First-principles data

crystal & space group & functional & density of states N(E) averaged over approximately E_F ± 0.2 eV [states/eV per atom] & spin polarization ratio near the Fermi energy [%] & maximum site-projected spin moment [μB] \\
\hline
WReS3Se & P3m1 & r2SCAN & 0.349 & 64.23 & 0.639 \\